Task: estimate the r2SCAN result for a (010)-oriented HfY₅N₆ surface (#12) (film thickness 10.1 Å).
Answer: specific surface energy 2.16 J/m²

Q: What does r2SCAN give for a (110)-oriented Cu₃AgRu₂ surface (#38) (film thickness 4.4 Å)?
A: The specific surface energy is 1.32 J/m².

Q: What does LDA give for a (100)-oriented Zn₂AgMg surface (#119) (film thickness 4.1 Å) (remark: doubtful: it includes the strain energy of another functional's geometry)?
A: The specific surface energy is 0.97 J/m².

Task: estimate the HISS result for the (10-10) surface of TaNiGa (P-62m) (16.3 Å film) (remark: doubtful: it includes the strain energy of another functional's geometry).
Answer: specific surface energy 3.05 J/m²

Task: estimate the PET-OMAD-S (machine-learned potential) result for the (101) surface of Ba3Mg2 (P4/mmm) (16.8 Å film).
Answer: specific surface energy 0.37 J/m²

Q: What does PBEsol give for a (110)-oriented SnLi₂K₂Te₄ surface (#42) (film thickness 4.3 Å)?
A: The specific surface energy is 0.25 J/m².

Task: estimate the PET-MAD-S 1.6 (machine-learned potential) result for the (11-20) surface of Ti3VAl2N2 (P3m1) (4.4 Å film).
Answer: specific surface energy 2.40 J/m²

Task: estimate the HSE06 result for a (100)-oriented AuTaHf surface (#129) (film thickness 8.6 Å) (remark: doubtful: it includes the strain energy of another functional's geometry).
Answer: specific surface energy 2.25 J/m²